DFT results

When Zr3Te2Se (R32, rhombohedral) is calculated with PET-OMat-S (machine-learned potential), the formation energy is -1.0 eV/atom.

When Y2Ni2In (Immm, orthorhombic) is calculated with DFT (r2SCAN), the formation energy is -0.5 eV/atom.

When Li2TiF6 (P-31m, trigonal) is calculated with mBEEF, the formation energy is -3.5 eV/atom.

We ran r2SCAN+D3(BJ) on SrYAgSe3 (Cmcm) and found that its formation energy is -1.8 eV/atom.